Calculated properties

GW (G0W0@r2SCAN) run on MgMoN₂ [P6₃/mmc], Cd at the Mg position, 1 of 8 replaced finished: calculated widest gap in the density of states around EF = 1.255 eV, calculated energy separation between the highest filled and lowest empty states = 1.255 eV